1. orthorhombic Al1 F5 Mn1 (space group Cmcm, orthorhombic), germanium atom occupying an aluminum lattice site (Ge_Al), site fraction 1/6: r²SCAN+rVV10 substitution energy 7.59 eV
2. monoclinic In1 Sb1 Te3 (space group P2/m, monoclinic): PET-MAD-S 1.6 (machine-learned potential) (remark: doubtful: it includes the strain energy of another functional's geometry) enthalpy of formation -0.28 eV/atom
3. orthorhombic Mg1 O5 Ti1 Zr1 (space group Cmc2_1, orthorhombic), niobium atom occupying a titanium lattice site (Nb_Ti), site fraction 1/6: WC (remark: doubtful: the moment doesn't fit the electron count, so bands are partly filled on this k-mesh) computed largest energy gap near the Fermi level 3.335 eV, computed energy gap between occupied and unoccupied states 0.000 eV
4. Ti5TaIr2 (space group P-4m2): GGA-PBEsol D(E) averaged from about 0.4 eV below to about 0.4 eV above EF 1.156 states/eV per atom